Simulation summary

With mBJ, we obtain for lithium manganese arsenide (LiMnAs) (R-3m) a calculated minimum direct gap minus fundamental gap with the modified Becke–Johnson potential of 0.60 eV.